Calculated properties

1. OH-terminated α-cristobalite SiO2(101) with 4.9 single Si-OH groups per nm², band of the Hf-O stretch of O bonded to Hf and Ta (one mode per cell) at the reacting site after the step Ta-O-H* + HfCl4 → Ta-O-HfCl3* + HCl (earlier: TaCl5 binds at O-H and loses Cl as HCl, then H2O replaces the grafted group's Cl with OH, releasing HCl (four times)), 1.6 nm² cell: PBEsol (remark: the product may have lower forms) mean length of the stretching bonds 1.991 Å